| compound | symmetry | system | functional | remark | result |
|---|---|---|---|---|---|
| amorphous indium-gallium oxide (2:1 In:Ga) | - | O atom (neighbours Ga at 1.84 Å (which has 4 O), In at 2.18 Å (6 O), In at 2.20 Å (5 O); 2.19 Å from the defect) at an O vacancy (charge +2; the missing O was bonded to 2 In and 1 Ga; nearest metals In at 2.0 Å, In at 2.1 Å, Ga at 2.4 Å, In at 2.9 Å and Ga at 3.4 Å), smeared by 1 eV, energy axis anchored to the peak position measured for ZnO | r2SCAN with half a core hole | not checked against measurements; a learned potential made the glass; includes a lasting rearrangement of the glass | peak absorption cross section at the oxygen K edge (1st peak out of 2) 1.08 Mb; cross section at the 2nd of 2 maxima in the O K-edge NEXAFS 0.98 Mb |
| cubic Sc2O3 | Ia-3 | Sc vacancy, at the Sc site with 6 O neighbors (average distance 2.12 Å), spin moment 0 μB in the +1 charge state and 1 μB in the 0 charge state | hybrid DFT (HSE06) | the spin is unsure; may be a broken-symmetry spin state; such values missed their lab check | lattice relaxation energy in charge state +1, starting from the relaxed structure of charge state 0 0.94 eV; SHR in charge state +1, from the geometry of charge state 0 19; 1D effective phonon energy ħΩ, charge +1, +1/0 CCD 42 meV; lattice relaxation energy in charge state 0, starting from the relaxed structure of charge state +1 1.28 eV; SHR in charge state 0, from the geometry of charge state +1 24; 1D effective phonon energy ħΩ, charge 0, +1/0 CCD 48 meV |
| the third transition state in the aqueous cleavage of the Si-Si bond of Si(SiH3)(OH)2-SiH3 (a cluster model of silicon) by OH⁻ | - | 2 further explicit waters, etchant at 1 mol/L, associative path; at this point: H transfer | ωB97M-V/SMD//B3LYP-D4 | - | IAO charge on the central Si atom 1.52 e; IAO partial charge of the leaving silicon atom -0.07 e |
| ordered AlSb0.75As0.25 | P-43m | Si-on-Sb substitution, ordered alloy, elemental reference states for all atomic chemical potentials | hybrid DFT (HSE06) | not checked against measurements | formation energy (EF = Eg/2) 1.01 eV; defect charge state q (EF at midgap) -1 e; defect formation energy of the 0 charge state for EF at the valence band edge 1.54 eV; defect formation energy of the -1 charge state for EF at the valence band edge 1.72 eV |
| outward diffusion of P at the Si/Ti-terminated Ti5Si3(0001) surface | - | 2.1 P atoms/nm², from its most stable site up to 2.15 Å deep to that on the surface | RPBE + harmonic transition-state theory on rescaled rev-vdW-DF2 geometries and vibrations | not checked against measurements | rate constant at 200 °C expressed as log₁₀(k/s⁻¹) -14.8; rate constant at 300 °C expressed as log₁₀(k/s⁻¹) -9.9; rate constant at 400 °C expressed as log₁₀(k/s⁻¹) -6.5 |
| Ir(hfac)(CO)2* → Ir(hfac)(CO)* + CO* step on an iridium(211) surface precovered with 5.5 hydrogen atoms per nm² | - | 1.82 nm² cell, hfac: hexafluoroacetylacetonate | optB88-vdW//rev-vdW-DF2 | the same calculation in rev-vdW-DF2 missed its lab check on clean surfaces' barriers | activation energy (Ea) relative to the adsorbed reactant state 0.03 eV; saddle-point energy with respect to the gaseous reactant -2.77 eV; difference in gas-referenced transition-state energy between the covered and clean surfaces (covered − clean) 1.34 eV |
| thermal ALD of HfSi on Si-terminated HfSi(210) (axes b < c < a) from HfCpCl3, then SiCl4, then H2 | - | doses: 10 Pa for 2 s then 100 Pa for 10 s then 100 Pa for 10 s, with 5 s purges | a mean-field microkinetic model on RPBE//rev-vdW-DF2 (worse than guessing on published processes) | this model missed its lab check; the model has no sink for the precursor's carbon, so any that stays limits growth; some by-products' volatility is assumed; no growth of HfSi; that may be false, as this functional puts deposition too far uphill | net Hf GPC at 400 °C 0.00 atoms/nm²; net Si GPC at 400 °C 0.00 atoms/nm² |
| Ge(110):H with one H on every top-layer Ge atom, after uptake of 0.7 HF per nm² | - | reaction HF(g) → HF(surface, split or whole), cell area 1.36 nm² | HSE06//r2SCAN+rVV10 | r2SCAN+rVV10 missed its lab check on metals; a rebuilt layer, which a real surface needn't reach | mean energy change of the reaction on going from zero to this coverage 0.33 eV |